Mg2CdSe3 (Cc), Mg vacancy, site 4a at 0 0.08 0 | r2SCAN+rVV10 with HSE06 band edges | zero-phonon line for electron capture in charge state -1: 1.10 eV | lattice relaxation energy for electron capture by the -1 charge state: 0.57 eV | mean phonon energy of the q → q − 1 electron-capture transition with q = -1: 24 meV | lower limit on the Huang–Rhys factor for electron capture by a center of charge -1: 24.0 | classical nonradiative multiphonon (NMP) barrier for electron capture in charge state -1: 0.13 eV | emission maximum assuming radiative electron capture by a center of charge -1: 0.54 eV
monoclinic Bi₃In₅S₁₂ (C2/m, monoclinic), Pb_Bi center, 4i site at (0.45, 0, 0.29), under the growth conditions most favorable for the defect | r2SCAN with HSE06 band edges | E_f(q = +1, E_F = E_VBM): 0.79 eV | E_f(q = -1, E_F = E_VBM): 1.08 eV
stibnite-type bismuth sulfide, S_Bi center, Wyckoff 4c, x = 0.01, y = 0.25, z = 0.17 | r2SCAN+rVV10 with HSE06 band edges | transition level (1-/1+) above E_v: 0.95 eV | transition level (1-/1+) below E_c: 1.04 eV
monoclinic CaTe₂O₅ (P2₁/c, monoclinic), C_O center, 4e site (0.48, 0.61, 0.09) | r2SCAN with HSE06 band edges (remark: further charges may be stable) | transition level (2+/4+) above E_v: 1.75 eV | transition level (2+/4+) below E_c: 2.96 eV | double donor level (1+/2+) above E_v: 2.23 eV | double donor level (1+/2+) below E_c: 2.48 eV | donor level (0/1+) above E_v: 2.66 eV | donor level (0/1+) below E_c: 2.06 eV
monoclinic zirconia, Hf_Zr-Fᵢ complex | PBE0 (remark: Hf_Zr–F_i can rearrange into a lower defect; F_i can rearrange into a lower defect) | association energy (isolated defects minus complex) for Hf_Zr⁰ + Fᵢ¹⁻ → (Hf_Zr-Fᵢ)¹⁻: 0.00 eV
trigonal SrSnTeO₆(0001) (P312, trigonal), half a layer of Sr termination above 3 O | DFT (r2SCAN) | outward displacement of the outermost Sr atoms relative to the slab centre: -0.48 angstrom
LiHo3Ge2O8F2 (C2/c), F vacancy | hybrid DFT (HSE06) (remark: further charges may be stable; 4f levels left out) | donor level (0/1+) above E_v: 5.00 eV | donor level (0/1+) below E_c: 1.18 eV | acceptor level (1-/0) above E_v: 5.88 eV | acceptor level (1-/0) below E_c: 0.30 eV
monoclinic ZrSnF₆ (P2/c, monoclinic), Hᵢ center, optimal growth conditions for forming the defect | r2SCAN+rVV10 with HSE06 band edges (remark: further charges may be stable) | E_f(q = +1, E_F = E_VBM): -1.06 eV | E_f(q = -1, E_F = E_VBM): 5.33 eV
FeOCl-type titanium nitride iodide, Iᵢ center, in equilibrium with the competing phases the host would decompose into | r2SCAN+rVV10 with HSE06 band edges | E_f(q = +1, E_F = E_VBM): 1.79 eV | E_f(q = 0, E_F = E_VBM): 2.33 eV
cubic Y₄IrIn (F-43m, cubic), Va_In⁰ center, at the In-rich extreme | DFT (r2SCAN) | formation energy: 2.62 eV
trigonal Ba₂CaTe₃ (P-3m1, trigonal), Va_Ba center, optimal growth conditions for forming the defect | r2SCAN+rVV10 with HSE06 band edges | formation energy with the Fermi level at midgap: 1.17 eV
Heusler Co₂ZrAl, Va_Co⁰ center, at the Co-rich extreme | DFT (r2SCAN) | energy of formation with atoms fixed at their unrelaxed positions: 1.33 eV | total moment difference (final − initial): 1.9 μB